Computed values

[HISS] Sc2NiAl (space group Pmm2): calculated bandgap energy = 0.0 eV
[HSE] Mg2TiGeSe6 (space group R3): calculated bandgap energy = 0.4 eV
[DFT-LDA] Hf2MoVN2 (space group Pm): calculated bandgap energy = 0.0 eV
[HSE12s] ordered Zr0.25Ti0.75Te2 (space group R-3m): calculated bandgap energy = 0.0 eV